We ran GW (G0W0@LDA) on CuAu-ordered InGaP2 in P-4m2 and found that its calculated band gap Eg is 1.51 eV. Measurements on Ga0.5In0.5P (alloy, F-43m) find a band gap of 1.92 eV (298 K, totally disordered alloy, near 1:1 Ga:In).
We ran DFT (PBE) on trigonal CuGaOTe in P3m1, #156 (P = 4.5 GPa) and found that its calculated band gap Eg is 0.00 eV.
We ran hybrid DFT (HSE06) on cubic SrCaSnZrO6 in F-43m, #216 and found that its calculated band gap Eg is 5.53 eV.
When trigonal PbZnSe2 in P3m1, #156 is calculated with DFT (PBE), the calculated band gap Eg is 0.56 eV.
When trigonal ZrSSe in P-3m1, #164 is calculated with rev-vdW-DF2, the calculated band gap Eg is 0.46 eV. When it is measured, the band gap is 1.46 eV (single crystal, n-type, approximate).
When tetragonal ScGaAl2N4 in P-42m, #111 (under biaxial strain of +1.6% in the (001) plane, other dimensions fixed) is calculated with DFT (PBE), the calculated band gap Eg is 2.62 eV.
When tetragonal InTaO4 in P-4m2, #115 is calculated with GW (G0W0@PBE), the calculated band gap Eg is 4.11 eV.
When orthorhombic In4Al2B2Sb3As5 in Amm2, #38 (+2.25% [100]/[010] shear strain) is calculated with DFT (r2SCAN) (remark: doubtful: the gap is so narrow that the bands may be crossed or inverted), the calculated band gap Eg is 0.08 eV.